Computed values

[r2SCAN shifted to the HSE06 gap] PbCrPa2O8 (Cmmm): α_dir(589 nm) = 9.3 per μm
[r2SCAN with spin–orbit coupling] ScFeAl (Amm2): magnetocrystalline anisotropy constant = 0.017 MJ/m³, magnetic anisotropy energy (MAE) = 0.0050 meV per magnetic atom
[r2SCAN+rVV10] ML PdSe2 on a 1T-TaS2 electrode: vacuum-level shift ΔE_vac upon sheet adsorption = -0.100 eV
[r2SCAN+rVV10] NbP (001) deposited on Fe4N (100) (remark: the work of separation and contact potential missed their lab checks): W_sep = 3.81 J/m², shortest interatomic distance across the interface = 2.22 angstrom, Φ(NbP) − Φ(Fe4N) = 0.43 eV
[r2SCAN with spin–orbit coupling] BaSbF5 (Pbcm), free holes: highest power factor normalised by the relaxation time at 600 K = 10 ×10¹⁰ W/(m K² s)
[r2SCAN] Y2PtSi (Amm2): EFG tensor eigenvalue V_zz for Pt = 38.3 ×10²¹ V/m², platinum electric field gradient (EFG) asymmetry parameter = 0.11
[r2SCAN] Ca5Ag (C2/m): magnetic moment = 0.00 μB/atom
[r2SCAN with HSE06 band edges] monoclinic HfO2 (P21/c), As at the Hf position, Δμ at the growth limit of lowest defect ΔH_f: formation energy at the VBM for charge state +1 = -0.82 eV, formation energy at the VBM for charge state 0 = 1.77 eV, formation energy at the VBM for charge state -1 = 3.69 eV
[r2SCAN] KIrPtGe2 (I-4m2): magnitude of the Ir quadrupole coupling constant = 252 MHz, max. NQR freq. (Ir) = 126 MHz, EFG tensor eigenvalue V_zz for Pt = 22.6 ×10²¹ V/m², platinum electric field gradient (EFG) asymmetry parameter = 0.00
[r2SCAN] HfAuAl2 (P4/mmm): EFG tensor eigenvalue V_zz for Hf = 3.83 ×10²¹ V/m², hafnium electric field gradient (EFG) asymmetry parameter = 0.00, magnitude of the Hf quadrupole coupling constant = 312 MHz, max. NQR freq. (Hf) = 66.9 MHz, EFG tensor eigenvalue V_zz for Au = 20.4 ×10²¹ V/m², gold electric field gradient (EFG) asymmetry parameter = 0.00
[r2SCAN shifted to the HSE06 gap] PtAu(SO4)2 (C2/m): α_dir(589 nm) = 16 per μm
[r2SCAN+rVV10] K3Ag3HgCl8 (R-3m): EFG tensor eigenvalue V_zz for Hg = 4.48 ×10²¹ V/m², mercury electric field gradient (EFG) asymmetry parameter = 0.00, magnitude of the Hg quadrupole coupling constant = 41.9 MHz, max. NQR freq. (Hg) = 21.0 MHz
[r2SCAN with spin–orbit coupling] CoIr (C2/m): magnetocrystalline anisotropy constant = 1.29 MJ/m³, magnetic anisotropy energy (MAE) = 0.20 meV per magnetic atom
[r2SCAN+rVV10 shifted to the HSE06 gap] Na2AgU2Se6 (C2/m): direct-transition absorption onset at α = 10 × 10⁴ cm⁻¹ = 0.82 eV
[r2SCAN] SmOs2Si2 (I4/mmm), 189Os Mössbauer spectrum: Os Mössbauer isomer shift with respect to the ¹⁸⁹Ir source = 0.17 mm/s, nuclear quadrupole coupling constant of osmium = 12.96 mm/s, EFG tensor eigenvalue V_zz for Os = 18.2 ×10²¹ V/m², osmium electric field gradient (EFG) asymmetry parameter = 0.00
[r2SCAN shifted to the HSE06 gap] Ba3O2(AsO4) (Cmc21): α_dir(589 nm) = 7.2 per μm
[GW (G₀W₀@r2SCAN)] BaNiO2 (Cmcm): theoretical energy gap = 1.99 eV
[r2SCAN+rVV10 with HSE06 band edges] pyrophyllite dehydroxylate (Al2Si4O11), Ti at the Al position, Δμ at the growth limit of lowest defect ΔH_f: formation energy (E_F = E_g/2) = 0.30 eV
[HSE06 with spin–orbit coupling] Bi2Se3 (P21/m): Seebeck coeff. (intrinsic, 3rd most conductive direction, 300 K) = -834 μV K⁻¹
[r2SCAN] Sc2MgFe (P4/mmm): mean spins by Hirshfeld partitioning (Fe) = 1.96 μB
[r2SCAN] Y6Rh5Au (Cmmm), gold-197 Mössbauer spectra: Au Mössbauer ΔE_Q = 0.14 mm/s, EFG tensor eigenvalue V_zz for Au = 1.25 ×10²¹ V/m², gold electric field gradient (EFG) asymmetry parameter = 0.38
[r2SCAN with spin–orbit coupling] B2AsP (I-42d): intrinsic thermopower at 600 K with a scattering rate proportional to the density of states = -3 μV K⁻¹
[HSE06 with spin–orbit coupling] Mg4B6O12S (I-43m), free holes: Seebeck coefficient (1e+18 cm⁻³ doping, 900 K) = 828 μV K⁻¹, Seebeck coefficient (1e+19 cm⁻³ doping, 900 K) = 630 μV K⁻¹, Seebeck coefficient (1e+20 cm⁻³ doping, 900 K) = 431 μV K⁻¹, Seebeck coefficient (1e+21 cm⁻³ doping, 900 K) = 233 μV K⁻¹
[r2SCAN with spin–orbit coupling] Ba2NiCuSb2 (P-6m2): magnetocrystalline anisotropy constant = 0.15 MJ/m³, magnetic anisotropy energy (MAE) = 0.16 meV per magnetic atom